DFT results

MoW₂S₆O₃ (space group Cmmm, #65), under an applied pressure of 1 GPa
functional: PBEsol
density of states within about 0.4 eV of the Fermi level: 0.304 states/eV per atom

GeHf₂N₄ (space group P2₁/m, #11)
functional: PET-OMat-S (machine-learned potential)
formation energy: -1.05 eV/atom

TiFe₂PbO₆ (space group R3, #146)
functional: revPBE
largest spin moment on one atom: 3.682 μB

AuCuSn2 (space group P-3m1)
functional: MACE-MPA-0 (machine-learned potential)
bulk modulus: 70 GPa

PAsO₄ (space group Pnma, #62), (001)-plane biaxial strain: -1.6%
functional: r2SCAN+rVV10
remark: without LO-TO splitting
highest zone-center phonon: 1256 cm-1

Lu₂CuNaO₄ (space group I-4m2, #119)
functional: PBEsol
remark: without LO-TO splitting
highest zone-center phonon: 481 cm-1

Cd₄SSe₂Te (space group Pm, #6)
functional: PET-MAD-S 1.6 (machine-learned potential)
formation energy: -0.71 eV/atom

cubic TaKO₃, +3% [110] uniaxial strain, lateral dimensions fixed
functional: MACE-MPA-0+D3(BJ) (machine-learned potential)
energy relative to the unstrained cell: 11.31 meV/atom
uniaxial stress, positive in tension: 9.171 GPa